Simulation summary

crystal	symmetry	functional	mean distance from the Ru site to its 4 nearest neighbours [Å]
titanium ruthenium carbide Ti₂Ru₂C₃	No. 12	r2SCAN meta-GGA	2.041